Computed values

Within r²SCAN, a neutral Cs vacancy in Cs2TeCl4Br2 (I4/mmm) (36-atom cell) (remark: doubtful: the moment doesn't fit the electron count, so bands are partly filled on this k-mesh) is found to have a total spin magnetic moment of the cell of 0.750 μB and a maximum spin magnetic moment on a single atom of 0.036 μB.
The Sn_As defect in Cs2Al2As2O9 (P-1) (1 in 8) was studied in r²SCAN+D3(BJ)-ATM, where its total spin magnetic moment of the cell equals 1 μB and its maximum spin magnetic moment on a single atom equals 0.837 μB.